Calculated properties

the gas-phase reaction In(acac) + H2O → In(OH) + Hacac (acac: acetylacetonato) was studied in ωB97M-V//PBE0-D3(BJ) (remark: not checked against measurements), where its reaction enthalpy at 298 K equals 72.9 kJ/mol, its Gibbs energy of reaction at 298 K and 1 bar equals 65 kJ/mol, its Gibbs energy of reaction at 500 K and 1 bar equals 58 kJ/mol and its Gibbs energy of reaction at 700 K and 1 bar equals 52 kJ/mol.